[DFT (r2SCAN)] RbW2O6 (space group Pmma): calculated density = 7.31 g/cm3, decomposition energy (negative if stable) = 9 meV atom⁻¹, cohesive energy = 6.10 eV per atom, Fermi-level density of states = 0.22 per eV per atom
[r2SCAN+rVV10] Mn₄SnBi₃ (space group P6₃/mmc): magnetic moment per atom = 1.87 Bohr magnetons per atom
[DFT (r2SCAN)] ReAu₅Bi₃Sb₃As₆ (space group P-3): volume = 23.1 Å3/atom
[hybrid DFT (HSE06)] benitoite-type BaSi₄O₉: minimum vertical separation between the two lowest conduction bands near the CBM (HSE06, up to 5 eV) = 1.04 eV
[r2SCAN+rVV10] RhSiTe (space group P-3m1): volume = 20.5 Å3/atom
[r2SCAN+rVV10] Zr₂S(610) (space group Pnma): specific surface energy = 1.80 J/m²
[DFT (r2SCAN)] W₄PtC₃ (space group P-6m2): magnetic moment per atom = 0.00 Bohr magnetons per atom
[DFT (r2SCAN)] Sc2Ni2Sn (space group P4/mbm): bulk modulus K = 112 GPa
[DFT (r2SCAN)] Sr₅V₃O₁₃ (space group P-6): ΔH_f = -3.05 eV per atom
[r2SCAN+rVV10] HgXe₃₅(10-12) (space group P-6m2): specific surface energy = 0.07 J/m²
[DFT (r2SCAN)] NiIr3Si2 (space group P-4m2), (111) surface, no spin: specific surface energy = 2.19 J/m²
[DD-RSH-CAM with spin-orbit coupling] MgPdTeO₆ (space group P321): computed DD-RSH-CAM minimum direct gap minus fundamental gap = 0.00 eV
[DFT (r2SCAN)] Lu₃Ag₂Zn₂ (space group I4/mmm), neutral V_Zn defect: ΔM_tot per vacancy = 0.00 μB
[r2SCAN+rVV10] CdTe₂ (space group Pa-3): calculated density = 6.60 g/cm3, decomposition energy (negative if stable) = 42 meV atom⁻¹, cohesive energy = 2.40 eV per atom
[DFT (PBEsol)] HfAuIn (space group F-43m): shear modulus of elasticity = 58 GPa, elastic modulus = 151 GPa
[DFT (r2SCAN)] LiMgCd₃InO₆ (space group C2): volume = 11.7 Å3/atom